Calculated properties

RbBC (P63/mmc, #194) / PET-MAD-S 1.6 (machine-learned potential) / C44 51.71 GPa / VRH Poisson's ratio 0.164 / aggregate compressional wave velocity V_P 7.426 km s⁻¹ / polycrystalline shear wave velocity 4.707 km s⁻¹ / Debye temperature from elastic constants 659.8 K
Sn2PbSi (P-6m2) / HSEsol / V/N 31.3 A^3/atom
In5Al3P8 (R3m, #160) / DFT-PBEsol / polycrystalline shear wave velocity 3.010 km s⁻¹ / Debye temperature from elastic constants 349.2 K
PrCoSi (P4/nmm, #129) / hybrid DFT (HSE06) / net spin moment 0.80 μ_B/atom
Mn4Zn3GaSi4 (Amm2, #38) / DFT (r2SCAN) / V/N 13.8 A^3/atom
Ga2Al2N3As (Cmm2, #35) / DFT-PBEsol / V/N 13.4 A^3/atom
AgPF4 (P4/mmm) / hybrid DFT (HSE06) / theoretical E_gap 2.86 eV
CoTe (P63/mmc, #194) / DFT-PBEsol / V/N 16.7 A^3/atom